Computed values

crystal; space group; case; method; result
B2 RuAl; Pm-3m; Cu substituting for Al, 1 in 16; WC; density of states within about 0.4 eV of the Fermi level 0.816 states/eV per atom
cubic Sc6ZrS8; Fm-3m; -; HISS; density of states within about 0.4 eV of the Fermi level 0.393 states/eV per atom
tetragonal Rh5PdSe8; I-4m2; neutral Se antisite on the Rh site (4-fold site), calculated in a cell of 28 atoms; r²SCAN; density of states within about 0.4 eV of the Fermi level 0.520 states/eV per atom
monoclinic La4Ir4Zn3Pd; P2/m; -; r²SCAN; "density of states within about 0.4 eV of the Fermi level 0.562 states/eV per atom; shear modulus (Hill average) 35.03 GPa; Young's modulus (Hill average) 96.11 GPa; energy of mixing from LaIrPd and LaIrZn in the Imma structure -32.84 meV/atom; Poisson's ratio (Hill average) 0.372; longitudinal speed of sound in a polycrystal 3.827 km/s"
tetragonal RuIrCo; I4mm; neutral Ru antisite on the Ir site, calculated in a cell of 27 atoms; GGA-PBEsol; "density of states within about 0.4 eV of the Fermi level 1.225 states/eV per atom; spin polarisation near the Fermi level -3.85 %"
rhombohedral Mn3FeSi4; R3; neutral Fe antisite on the Si site (next to 1 Fe, 6 Mn and 6 Si), calculated in a cell of 32 atoms; rSCAN; "density of states within about 0.4 eV of the Fermi level 0.456 states/eV per atom; spin polarisation near the Fermi level -32.15 %; net spin moment of the cell 34.5 μB; largest spin moment on one atom 2.894 μB"
orthorhombic Pd5Au2Ag; Pbam; Cd atom occupying an Ag lattice site, on 1 of 4 sublattice sites; r²SCAN; density of states within about 0.4 eV of the Fermi level 0.946 states/eV per atom
Heusler NbRu2Al; -; Ir atom occupying a Ru lattice site, on 1 of 16 sublattice sites; GGA-PBEsol; density of states within about 0.4 eV of the Fermi level 0.265 states/eV per atom
orthorhombic BaSnRhGe2; Fmm2; -; WC; density of states within about 0.4 eV of the Fermi level 0.418 states/eV per atom
PtAg3; Pm-3m; -; v2-sregTM; density of states within about 0.4 eV of the Fermi level 0.324 states/eV per atom
monoclinic Ti4TaRu3Cu2; Cm; neutral Ta antisite on the Ti site (site 4 of 4), calculated in a cell of 30 atoms; r²SCAN; density of states within about 0.4 eV of the Fermi level 0.596 states/eV per atom
hexagonal Lu5Si3; P6_3/mcm; neutral Lu vacancy defect (8-fold site), calculated in a cell of 32 atoms; r²SCAN; density of states within about 0.4 eV of the Fermi level 0.426 states/eV per atom
tetragonal Hf2Ti3CN4; I4mm; P atom occupying a N lattice site (site 2 of 4), on 1 of 20 sublattice sites; OFR2; density of states within about 0.4 eV of the Fermi level 0.380 states/eV per atom
monoclinic Ge3C4; Cm; -; HSE12s; density of states within about 0.4 eV of the Fermi level 0.139 states/eV per atom
tetragonal Ti2PdAl8; P4/mmm; neutral Al vacancy defect (site 1 of 3), calculated in a cell of 44 atoms; HISS; density of states within about 0.4 eV of the Fermi level 0.333 states/eV per atom
tetragonal ZrNbGa; P4/nmm; neutral Nb antisite on the Zr site, calculated in a cell of 24 atoms; GGA-PBEsol; density of states within about 0.4 eV of the Fermi level 0.765 states/eV per atom
orthorhombic Ca5Ag3; Fmmm; neutral Ag vacancy defect (10-fold site), calculated in a cell of 32 atoms; r²SCAN; density of states within about 0.4 eV of the Fermi level 0.682 states/eV per atom
tetragonal MgHfAl2; P4/mmm; neutral Al vacancy defect, calculated in a cell of 32 atoms; GGA-PBEsol; density of states within about 0.4 eV of the Fermi level 0.348 states/eV per atom
hexagonal V2Ru3Ir3; P-6m2; neutral Ru vacancy defect, calculated in a cell of 24 atoms; HSE; density of states within about 0.4 eV of the Fermi level 0.642 states/eV per atom
Mg2BiN; R-3m; -; r²SCAN; density of states within about 0.4 eV of the Fermi level 0.108 states/eV per atom
rhombohedral Au2AgSn4; R-3m; Ga atom occupying a Sn lattice site (4-fold site), x_Ga = 6.25%; r²SCAN; density of states within about 0.4 eV of the Fermi level 0.363 states/eV per atom
Nb5Te4; I4/m; Na substituting for Nb (12-fold site), 1 in 15; optB88-vdW; density of states within about 0.4 eV of the Fermi level 0.666 states/eV per atom
tetragonal FeIr7; I4/mmm; Ru atom occupying a Fe lattice site, on 1 of 4 sublattice sites; HSE; "density of states within about 0.4 eV of the Fermi level 0.570 states/eV per atom; spin polarisation near the Fermi level 0.97 %; largest spin moment on one atom 3.733 μB"
CoZnSb; F-43m; neutral Sb interstitial, 24-atom cell; r²SCAN; density of states within about 0.4 eV of the Fermi level 0.553 states/eV per atom